Simulation summary

amorphous solid Co₅₀Ta₅₀, melt-quenched, collinear ferromagnetic initialisation; PBEsol (remark: a learned potential made the glass); total DOS per atom at the Fermi energy: 0.98 states/(eV atom)
tetragonal (P42/nmc) HfO2 with La on 12.5% of the cation sites and compensating vacancies on 3.12% of the O sites, with the dopants filling adjacent cation planes in turn, normal to the polar phase's b axis, stress-free, Hf28La4O62 cell; r²SCAN+rVV10 (remark: not checked against measurements; the tetragonal cell is distorted, and is tetragonal only on average); orientationally averaged ε∞: 4.71
bare Cu(111) slab, Cl atom (in Cl4W; bonded to W, and to Cu of the surface; one of 3 alike) of the adsorbed product of the step WCl5 → WCl4* + Cl*, surface coverage 1.14 nm⁻²; r²SCAN ΔSCF on r²SCAN+rVV10 geometries (remark: its lab check passed, but had no case like this; may be in another magnetic state; the product may have lower forms); Cl 2p3/2 binding energy (referenced to the Fermi level, calibrated to one measured line): 198.09 eV
4H-silicon carbide, Mg_Si–Fᵢ, 4H polytype, charge +1, spin 1, on the quasi-cubic site of Si, about Cs symmetry, nucleus: C with 3 Si at 1.85 to 1.87 Å and 1 Mg at 2.12 Å, with the most spin, mean of 2 alike; r²SCAN on HSE06 geometries; integrated spin magnetization in the atom's Voronoi volume: 0.530 electrons